## RbLiSe [P4/nmm, no. 129], +2.4% strain applied along the [100] axis
GGA-PBEsol results
remark: without LO-TO splitting
ω_max(Γ): 352 cm-1

## FrRb2Ag3Sb2 [R-3m]
r²SCAN results
remark: without LO-TO splitting
ω_max(Γ): 196 cm-1

## Hg3ZnSTeSe2 [Amm2]
PET-OMAD-S (machine-learned potential) results
remark: without LO-TO splitting
ω_max(Γ): 232 cm-1

## MgSnF6 [P312, no. 149]
PBEsol+D3(BJ) results
remark: without LO-TO splitting
ω_max(Γ): 571 cm-1

## ordered Y2Te0.75Se0.25 [Amm2, no. 38]
GGA-PBEsol results
remark: without LO-TO splitting
ω_max(Γ): 206 cm-1

## Pd2AlSi [P21/c]
PET-MAD-S 1.6 (machine-learned potential) results
remark: without LO-TO splitting
ω_max(Γ): 372 cm-1

## hexagonal HfB2
GGA-PBEsol results
remark: without LO-TO splitting
ω_max(Γ): 823 cm-1

## V3Hf4Ga [Pmmm, no. 47]
r²SCAN results
remark: doubtful; without LO-TO splitting
ω_max(Γ): 225 cm-1

## C10H2I2O2S2 [P21/c, no. 14]
CHGNet 0.3.0+D3(BJ) (machine-learned potential) results
remark: without LO-TO splitting
ω_max(Γ): 3273 cm-1

## LuCoPb [P63/mmc]
PET-OMat-S (machine-learned potential) results
remark: without LO-TO splitting
ω_max(Γ): 175 cm-1

## Y3Au2Ag3 [P-62m, no. 189]
SevenNet-l3i5 (machine-learned potential) results
remark: without LO-TO splitting
ω_max(Γ): 180 cm-1

## NaAu2As [Cmcm]
PET-MAD-S 1.6+D3(BJ) (machine-learned potential) results
remark: without LO-TO splitting
ω_max(Γ): 245 cm-1

## Zn2Ge [Fm-3m, no. 225]
MACE-MPA-0 (machine-learned potential) results
remark: without LO-TO splitting
ω_max(Γ): 157 cm-1

## AgCuIn2S4 [I-42m, no. 121]
N12 results
remark: without LO-TO splitting
ω_max(Γ): 325 cm-1

## Ta2NbMo6 [C2/m, no. 12]
PET-OMat-S (machine-learned potential) results
remark: without LO-TO splitting
ω_max(Γ): 244 cm-1

## CdHfNbC [P2/m, no. 10]
HSE results
remark: without LO-TO splitting
ω_max(Γ): 662 cm-1